According to r2SCAN, Al on In's site with added H near the interface of amorphous Al2O3 on bixbyite In2O3(001) (6.6 Å into the bixbyite In2O3 from interface 1) (remark: one site in one model; not checked against measurements) has a binding energy (positive if bound) relative to interstitial H 7.3 Å into the bixbyite In2O3 (Fermi level at the VBM of bixbyite In2O3) of -0.14 eV, a binding energy (positive if bound) relative to interstitial H 7.3 Å into the bixbyite In2O3 (Fermi level at mid-gap of bixbyite In2O3) of 0.18 eV and a binding energy (positive if bound) relative to interstitial H 7.3 Å into the bixbyite In2O3 (Fermi level at the CBM of bixbyite In2O3) of 0.18 eV.